Simulation summary

[LDA on r²SCAN geometries] ZnTe (F-43m), coherent twin boundary on (111), a rotation twin: step in an electron's potential energy across the fault (going towards the cation face) = -0.014 eV
[r²SCAN with semicore states] indium gallium oxide (amorphous, 1 In per 5 Ga), O atom (bonded to 3 Ga at 1.84 to 1.95 Å) (the lower in coupling of 2 such), sample 2, generated by quenching, no defect introduced (remark: such values missed their lab check; a learned potential made the glass): quadrupole coupling C_Q of ¹⁷O = 4.86 MHz
[ωB97X-D3(BJ)] gaseous SiF2(NEt2), name: (diethylamido)difluorosilicon: Hirshfeld charge on the Si atom = 0.41 e, Hirshfeld charge on each F atom = -0.20 e, Hirshfeld charge on the diethylamido ligand = -0.01 e, Hirshfeld spin population on the Si atom = 0.70, Hirshfeld spin population on each F atom = 0.06, Hirshfeld spin population on the diethylamido ligand = 0.16
[r²SCAN+rVV10] polar Pca2₁ ZrO2 with cation-site fractions of 12.5% Gd and 12.5% Ta, zero stress, one Zr24Gd4Ta4O64 SQS supercell, coherent switching path through the t-phase: mean travel of the anions relative to the cations = 0.565 Å, effective charge of an anion over its travel = -1.97 e
[rev-vdW-DF2//r²SCAN+rVV10] MeCHO adsorbed on amorphous SiO2 with 2.1 OSiMe3 and 2.1 OH per nm², intact molecule, surface coverage 0.69 nm^-2 (remark: not checked against measurements; distant slab atoms move, so it may depend on the cell's size; one small patch, and a learned potential made the glass; the surface is metastable, as it has a lower form; at best metastable, as a reacted form is lower in r2SCAN+rVV10): adsorption energy (negative if bound) = -0.53 eV
[binary-encounter-Bethe (BEB) theory on Hartree-Fock orbitals with an ωB97M-V threshold] gaseous CF2ICF2I, name: tetrafluoro-1,2-diiodoethane (remark: not checked against measurements): total electron-impact ionization cross section at 100 eV = 15.0 Å², total electron-impact ionization cross section at 200 eV = 12.3 Å², total electron-impact ionization cross section at 500 eV = 7.52 Å², total electron-impact ionization cross section at 1000 eV = 4.65 Å²
[transition-state theory with Eckart tunneling on r²SCAN-D4//ωB97X-D3(BJ)] the gas-phase ligand exchange Rh(CH2CHCH2)3 + AlH(CH3)2 → RhH(CH2CHCH2)2 + Al(CH2CHCH2)(CH3)2 (remark: not checked against measurements): log10 of the rate constant in cm³ molecule⁻¹ s⁻¹ (100 °C, high-pressure limit) = -16.9, log10 of the rate constant in cm³ molecule⁻¹ s⁻¹ (200 °C, high-pressure limit) = -16.6, log10 of the rate constant in cm³ molecule⁻¹ s⁻¹ (300 °C, high-pressure limit) = -16.4, log10 of the rate constant in cm³ molecule⁻¹ s⁻¹ (400 °C, high-pressure limit) = -16.3
[r²SCAN+rVV10 on rescaled rev-vdW-DF2 geometries] H migration (inward) at Al3Ta(110) (Al termination), H coverage 10.0 nm⁻² (7 per cell), least strongly bound atom, lowest-energy subsurface site at depth ≤ 2.15 Å → lowest-energy site at depth 2.15–5 Å, others stay on the surface (remark: not checked against measurements; a lower route may have been missed): overall barrier (without zero-point energy) = 1.09 eV
[RPBE//rev-vdW-DF2] HCO* ⟶ CH* + O* at the Si-terminated (011) facet of IrSi (lattice constants b < a < c): activation barrier from the adsorbed reactant = 1.22 eV
[r²SCAN on r²SCAN+rVV10 geometries] unsupported (011) nanosheet comprising 3 cationic layers of orthorhombic Pbcn-Hf0.5Zr0.5O2, indexed with a = 4.9 Å, b = 5.7 Å, c = 5.2 Å, alternating Hf/Zr layers, no adsorbates (remark: not checked against measurements; it may have no barrier to the lower form; only metastable): surface energy (mean of both faces) = 1.87 J/m2, energy relative to the bulk monoclinic (P21/c) phase = 1590.0 meV per cation, magnitude of the difference between its faces' vacuum levels = 0.44 eV
[r2SCAN] ruthenium metal (Ru) (P6_3/mmc, #194), vacancy-mediated Si diffusion, on the Ru sublattice, in a pair with one Ru vacancy (remark: not checked against measurements): migration barrier (within the (001) plane) = 1.75 eV, upper bound on the migration barrier (in all three dimensions) = 1.77 eV, top of the highest hop in which the guest moves (above the lowest guest-vacancy pair) = 0.64 eV, solute-vacancy binding energy (positive if they attract) = 0.31 eV
[LAK on r²SCAN geometries] amorphous InGaZnO4, O atom (bonded to 2 Ga and 1 Zn at 1.82 to 2.20 Å), defect-free, quenched sample 6 (remark: such values missed their lab check; a learned potential made the glass): quadrupole coupling C_Q of ¹⁷O = 5.31 MHz
[r²SCAN+rVV10] fluorinated rutile SnO2(110) slab with 9.3 surface F per nm², reaction Sn(hfac)2* + 2 F* → Sn vacancy + SnF2(hfac)2(g) at a top Sn atom (originally bonded to 5 O and 1 F), simulation cell with a 1.29 nm² cross-section parallel to the surface (remark: not checked against measurements; a state may be metastable; crowded by its periodic images; sensitive to the slab's thickness): desorption energy of the etch product = 3.13 eV
[transition-state theory on r²SCAN+rVV10 (no better than guessing on published processes)] bare TiN(100) versus amorphous SiO2 with 4.1 OH per nm², initial uptake of HfCl4 after the inhibitor butylphosphonic acid (100 Pa; a layer with a one-molecule gap in each cell wherever it stays), precursor at 10 Pa (remark: this method missed its lab check on sticking probabilities; first steps on ideal surfaces, not a film's selectivity; one patch of a glass that a learned potential made; the slab has a lower form; this approach missed its lab check on selectivity; uptake on SiO2 may be too high; uptake on TiN(100) is rough): log10 of the uptake rate on TiN(100) over that on SiO2 (150 °C) = -19.9, log10 of the uptake rate on TiN(100) over that on SiO2 (250 °C) = -17.1, log10 of the uptake rate on TiN(100) over that on SiO2 (350 °C) = -15.1
[r²SCAN + Kubo-Greenwood on PBEsol geometries] Ir (Fm-3m), randomly placed interstitial H atoms, 5.8 per 100 lattice sites, atoms at rest, averaged over directions (remark: not checked against measurements; the extrapolation to zero broadening is over 20% unsure; spin-orbit coupling, which is left out, would probably raise it): residual resistivity = 1.3 μΩ cm, residual resistivity per defect concentration = 0.23 μΩ cm per % of sites
[PBE0-D3(BJ)] gas-phase reaction Al(N(CH3)2)I2 → AlI2 + N(CH3)2 (remark: not checked against measurements): reaction enthalpy at 298 K = 352.7 kJ/mol, reaction entropy at 298 K and 1 bar = 193 J/(mol K)
[r²SCAN+rVV10] HfO2 in the amorphous state, reaction Hf-O + CH3OH → Hf-OCH3 + H-O of one molecule with one Hf-O bond, at one 2.25 Å bond picked for a low product, with the attacked Hf bonded to 6 O, and the leaving O to 3 Hf at angles of 106° and 140° to the bond, in the product (remark: a learned potential made the glass; other bonds change too; the molecule splits at another bond first; the attacked bond doesn't fully break): distance from the attacked Hf to the leaving O = 2.49 Å, distance from the attacked Hf to the molecule's O = 2.31 Å, distance from the molecule's O to the transferred H = 2.89 Å, distance from the leaving O to the transferred H = 0.98 Å
[r²SCAN with semicore states] indium gallium oxide (amorphous, 3 In per 1 Ga), 108 O atoms, sample 3, generated by quenching, no defect introduced (remark: such values missed their lab check; a learned potential made the glass): mean size of the quadrupole coupling C_Q of ¹⁷O (over all) = 3.51 MHz, mean size of the quadrupole coupling C_Q of ¹⁷O (over the 52 bonded to 3 metals) = 4.62 MHz, mean size of the quadrupole coupling C_Q of ¹⁷O (over the 56 bonded to 4 metals) = 2.48 MHz
[detailed balance with unit sticking on r²SCAN+rVV10//rev-vdW-DF2] CH2CO on Si-terminated RhSi(011) in the MnP structure, indexed with b < a < c (remark: the same calculation in rev-vdW-DF2 missed its lab check on binding energies): log10 of the desorption rate constant in s⁻¹ (200 °C) = -1.6, log10 of the desorption rate constant in s⁻¹ (300 °C) = 1.8, log10 of the desorption rate constant in s⁻¹ (400 °C) = 4.2
[r²SCAN-D4/SMD//B3LYP-D4 with no outer waters] the aqueous conversion of [In(C2O4)(OH)(H2O)3] (octahedral, singlet, ligand bound by 2 carboxyl O) to [In(C2O4)(OH)(H2O)4] (pentagonal bipyramidal, singlet, ligand bound by 2 carboxyl O), balanced by liquid water; ligand, in any protonation state: oxalate (remark: not checked against measurements): standard Gibbs energy change at 25 °C = 11.8 kJ/mol
[PBEsol + a Boltzmann size-effect model] yttrium nickel germanide YNi2Ge2 (I4/mmm, #139), no grain boundaries, completely diffuse surface scattering, orientation average (remark: not checked against measurements; its bulk resistivity comes from a calculation that missed its lab check): square-wire resistivity at 295 K (5 nm wide) = 48.5 μΩ cm, square-wire resistivity at 295 K (10 nm wide) = 36.4 μΩ cm, square-wire resistivity at 295 K (20 nm wide) = 30.2 μΩ cm, square-wire resistivity at 295 K (50 nm wide) = 26.6 μΩ cm
[ωB97X-D3(BJ)] transition state for the gas-phase addition reaction MoO2Cl2 + NH3 → Mo(NH2O)(OH)Cl2, on the triplet potential energy surface: magnitude of the imaginary frequency = 1186 cm-1, Mo-N distance (additional bond between the two reactants) = 2.94 Å, Mo-N Mayer bond order (additional bond between the two reactants) = 0.15, total Hirshfeld charge on the first reactant's atoms = -0.48 e, net spin population on the first reactant's atoms = 1.71
[HSE06] wurtzite AlN (P63mc), interstitial Mo, neutral (remark: from a small supercell, whose images affect the defect strongly): distance from Mo to N (the 3 nearest N) = 2.19 Å, stretching force constant between Mo and N (the 3 nearest N) = 13.7 eV/Å², distance from Mo to Al (the 3 nearest Al) = 2.25 Å, stretching force constant between Mo and Al (the 3 nearest Al) = 15.7 eV/Å², distance from Mo to N (the 4th to 6th nearest N) = 2.32 Å, stretching force constant between Mo and N (the 4th to 6th nearest N) = 6.4 eV/Å²
[scalar-relativistic r²SCAN] isolated neutral Be–Sr atom pair, lowest electronic state found, unrestricted calculation: net number of unpaired spins (0.8 Å apart) = 2, net number of unpaired spins (0.9 Å apart) = 2, net number of unpaired spins (1 Å apart) = 2, net number of unpaired spins (1.1 Å apart) = 2, net number of unpaired spins (1.2 Å apart) = 2, net number of unpaired spins (1.3 Å apart) = 2